Simulation summary

When the reaction Si-H* + SiMe3(NMe2) → Si-SiMe3* + HNMe2 (ligand exchange on a hydrogen-ended surface) on Si(100)-(2×1) with H-Si-Si-H surface dimers (surface supercell of 1.18 nm²) is calculated with RPBE//r2SCAN+rVV10 (remark: not checked against measurements), the activation barrier relative to the adsorbed state is 1.53 eV, the transition-state energy relative to the separated reactants is 1.84 eV, the reverse barrier from the adsorbed products is 1.37 eV and the Ea,overall incl. desorption (largest energy increase from any state to a later one) is 1.84 eV.
We ran transition-state theory on optB88-vdW//r2SCAN+rVV10 on tricarbonyl(trimethylenemethane)ruthenium adsorbed on a full inhibitor layer of 3-hexyne (bound by hexyne → C6H9* + ½ H2; 3.4 per nm²) on bare W(110) (1.48 nm² cell) (remark: not checked against measurements; with estimated vibrations) and found that its log10 of the molecular desorption rate constant in s⁻¹ at 150 °C is 11.7 and its log10 of the molecular desorption rate constant in s⁻¹ at 250 °C is 12.9.
We ran r2SCAN+rVV10 on one Al atom on free-standing monolayer h-BN with a single B vacancy, at 6% biaxial tension (remark: not checked against measurements; the atom falls into the opening, which then holds it; leaving the opening costs more) and found that its penetration barrier through the sheet from the landing site is 0.00 eV.
When Cl transfer from TiCpCl3* to AlCl2* giving TiCpCl2* and AlCl3* on Al-terminated γ-TiAl(110) is calculated with RPBE//rev-vdW-DF2 (remark: may include the slab's own magnetism; the program warned about an electronic state; the saddle is only one stage's, and another may be higher; a lower minimum lies just before the saddle; DFT didn't follow the whole path), the activation energy relative to the separately adsorbed reactants is 0.33 eV.
When a surface In atom (bonded to 4 O, and to Cl of the adsorbate; 1.2 Å below the adsorbate-free surface's top heavy atom) beside intact adsorbed HfCl4 on InGaZnO4 (amorphous, bare surface) (coverage = 0.86/nm2) is calculated with PBEsol ΔSCF on r2SCAN+rVV10 geometries (remark: its lab check passed, but had no case like this; one small patch, and a learned potential made the glass), the In 3d5/2 CLS relative to the substrate component is 0.30 eV.
We ran harmonic transition-state theory on r2SCAN+rVV10//rev-vdW-DF2 on the reaction CH3C(CH3)NCHC* → CH3C(CH2)NCHC* + H* on Si-terminated CoSi2(111) (remark: the same calculation in rev-vdW-DF2 missed its lab check on barriers) and found that its log10 of the rate constant of the forward reaction in s⁻¹ at 200 °C is 6.0, its log10 of the rate constant of the forward reaction in s⁻¹ at 300 °C is 7.2, its log10 of the rate constant of the forward reaction in s⁻¹ at 400 °C is 8.0 and its log10(k_rev/s⁻¹) at 300 °C, per site at unit coverages is 6.9.
When the gas-phase dissociative ionization e⁻ + SiCp → Si⁺ + Cp + 2 e⁻ is calculated with CCSD(T)//ωB97X-D3(BJ) (remark: not checked against measurements), the minimum energy thermochemically required for the reaction at 0 K is 11.11 eV.
We ran ωB97M(2) with measured sublimation enthalpies and rev-vdW-DF2's formation energy of the solid on the reaction Mo(C6H6)2(g) + 2 SiH2I2(g) → MoSi2(s) + 2 C6H6(g) + 4 HI(g) (remark: the same calculation in ωB97M-V missed its lab check) and found that its ΔrH(298 K) is -0.46 eV.
When a neutral V atom interacting with a neutral Ag atom in vacuum (zero of energy at infinitely separated atoms, lowest electronic state obtained) is calculated with scalar-relativistic MP2 (remark: not checked against measurements), the pair interaction energy at an interatomic distance of 1.3 Å is 32.25 eV, the pair interaction energy at an interatomic distance of 1.4 Å is 21.11 eV, the pair interaction energy at an interatomic distance of 1.5 Å is 13.52 eV, the pair interaction energy at an interatomic distance of 1.6 Å is 8.674 eV, the pair interaction energy at an interatomic distance of 2.2 Å is -1.057 eV and the pair interaction energy at an interatomic distance of 2.4 Å is -1.476 eV.
When an adsorbed Ru monomer on N-modified Cu(100) (¼ ML N) is calculated with RPBE (remark: not checked against measurements; the added element's arrangement is assumed), the lowest-barrier direction's hop activation energy is 0.841 eV.
We ran a collision-limit estimate on r2SCAN-D4//PBE0-D3(BJ) with Lindemann falloff on the gas-phase reaction TiI3 → TiI2 + I (remark: not checked against measurements) and found that its log₁₀ kub (s⁻¹), upper bound at T = 300 °C and p(N2) = 100 Pa is -13.7.
When the reaction Zr* + F* + HNMe2(g) → Zr(NMe2)* + HF(g) at a top Zr atom (originally bonded to 6 F) on (-111) surface of β-ZrF4 (cell area 1.80 nm²) is calculated with r2SCAN+rVV10 (remark: not checked against measurements), the ΔE_rxn for the ligand-uptake step is 0.79 eV.
We ran B3LYP-D4/C-PCM on the third intermediate in the aqueous cleavage of the Si-N bond of Si(NH2)3-NHSi(CH3)3 (a cluster model of SiCN) by HF with H3O⁺ (3 further explicit waters, etchant at 1 mol/L, its parts already together, associative path; at this point: adduct) and found that its length of the Si–N bond to the leaving group is 1.793 Å.
When the first transition state in the aqueous cleavage of the Si-C bond of Si(OH)3-CH2OH (a cluster model of a low-k film, as made or after a plasma) by HF (3 further explicit waters, etchant at 1 mol/L, associative path; at this point: Si-F forms and 3 H transfers) is calculated with B3LYP-D4/C-PCM, the length of the Si–C bond to the leaving group is 1.896 Å, the absolute value of the imaginary frequency is 266 cm^-1, the Si···F distance for the bond being formed is 1.959 Å and the angle of the bond being formed to the leaving-group bond is 87 °.
We ran a collision-limit estimate on r2SCAN-D4//PBE0-D3(BJ) on the gas-phase reaction InH → In + H (remark: not checked against measurements; spin-orbit coupling is treated only roughly) and found that its log10 of the upper-bound first-order rate constant (s⁻¹) in the high-pressure limit at 200 °C is -11.3, its log10 of the upper-bound first-order rate constant (s⁻¹) in the high-pressure limit at 300 °C is -6.7 and its log10 of the upper-bound first-order rate constant (s⁻¹) in the high-pressure limit at 400 °C is -3.5.
When the gas-phase reaction [GeH2]2 → 2 GeH2 is calculated with ωB97M(2)//PBE0-D3(BJ) (remark: not checked against measurements), the Δ_dissH(298 K) is 178.7 kJ mol⁻¹.